DFT results

Calculations on the (0001) Sc₈CN₃ surface [R3̄m] (top layer 4 Sc, then CN₃) with r²SCAN yield a mean of the two principal surface stresses (tension positive) of 1.0 N/m.

With r²SCAN, we obtain for the (111) surface of L12 Fe3Al [Pm-3m] (ending in Fe3Al over Fe3Al) a mean of the two principal surface stresses (tension positive) of 1.7 N/m.

Calculations on the (10-10) surface of Ta5Al3C [P63/mcm] (ending in Al over Ta) with r²SCAN yield a mean of the two principal surface stresses (tension positive) of 5.2 N/m.

Calculations on the (010) surface of CaMg2Au [Cmcm] (ending in Ca over 2 Mg) with r²SCAN yield a mean of the two principal surface stresses (tension positive) of 0.3 N/m.

Calculations on the (110) Ti₄NbC₄ surface [I4/m] (top layer half a layer of Nb, then TiC) with r²SCAN yield a mean of the two principal surface stresses (tension positive) of 1.2 N/m.

Calculations on the (100) ScPd₂In₄ surface [P4/mmm] (top layer half a layer of PdIn₂, then ScPdIn₂) with r²SCAN yield a mean of the two principal surface stresses (tension positive) of 1.0 N/m.

With r²SCAN, we obtain for the (110) Pd₂Se surface [C2/c] (top layer Se, then Pd) a mean of the two principal surface stresses (tension positive) of 1.9 N/m.

With r²SCAN, we obtain for the (102) BaNd₂CoS₅ surface [I4/mcm] (top layer Nd, then S) (remark: 4f levels left out) a mean of the two principal surface stresses (tension positive) of 0.3 N/m.

With r²SCAN, we obtain for the (301) Ti₅N₂ surface [C2/c] (top layer Ti, then Ti₃N₂) a mean of the two principal surface stresses (tension positive) of 1.1 N/m.

Calculations on the (331) surface of Hf5N2 [C2/c] (ending in Hf5N2 over Hf5N2) with r²SCAN yield a mean of the two principal surface stresses (tension positive) of 2.0 N/m.

With r²SCAN, we obtain for the (001) surface of GdCu2Si2 [I4/mmm] (ending in half a plane of Gd over Si) a mean of the two principal surface stresses (tension positive) of 0.5 N/m.

With r²SCAN, we obtain for the (100) surface of HfTaC2 [P4/mmm] (ending in half a plane of HfC over TaC) a mean of the two principal surface stresses (tension positive) of 1.6 N/m.

Calculations on the (011̄2) Al₂Ti₅N₃ surface [R3̄m] (top layer Al, then Ti, Ti, N and TiN) with r²SCAN yield a mean of the two principal surface stresses (tension positive) of 1.7 N/m.

With r²SCAN, we obtain for the (0001) calcite CaCO₃ surface (top layer half a layer of Ca, then CO₃) a mean of the two principal surface stresses (tension positive) of 0.8 N/m.

With r²SCAN, we obtain for the (001) Ba₃Sb₂O₆ surface [P1̄] (top layer Ba, then Sb) a mean of the two principal surface stresses (tension positive) of -0.1 N/m.

Calculations on the (001) surface of HfNb5C4 [C2/m] (ending in half a plane of Nb over Nb and C) with r²SCAN yield a mean of the two principal surface stresses (tension positive) of 0.7 N/m.

With r²SCAN, we obtain for the (110) HfGe surface [Fm3̄m] (top layer HfGe, then HfGe) a mean of the two principal surface stresses (tension positive) of 1.8 N/m.

Calculations on the (010) Fe₃Al₂Si₃ surface [P1̄] (top layer Si, then Al) with r²SCAN yield a mean of the two principal surface stresses (tension positive) of 2.6 N/m.

Calculations on the (010) Sr₃Bi₂O surface [Cmcm] (top layer Sr, then Bi) with r²SCAN+rVV10 yield a mean of the two principal surface stresses (tension positive) of 0.3 N/m.

With r²SCAN, we obtain for the (111) surface of DyPd2Sn [Fm-3m] (ending in half a plane of Sn over Pd) a mean of the two principal surface stresses (tension positive) of 1.1 N/m.

Calculations on the (001) surface of Pd5Ge [C2/m] (ending in half a plane of Pd over Pd and Pd) with r²SCAN yield a mean of the two principal surface stresses (tension positive) of 1.6 N/m.

With r²SCAN+rVV10, we obtain for the (010) AgInTeSe surface [Cc] (top layer InTeSe, then Ag) a mean of the two principal surface stresses (tension positive) of 0.6 N/m.

Calculations on the (010) MnPd₃Pt₂ surface [Cmmm] (top layer PdPt, then MnPd) with r²SCAN yield a mean of the two principal surface stresses (tension positive) of 2.5 N/m.

Calculations on the (010) Ca₂AuN surface [Cmcm] (top layer Au, then Ca) with r²SCAN yield a mean of the two principal surface stresses (tension positive) of 0.6 N/m.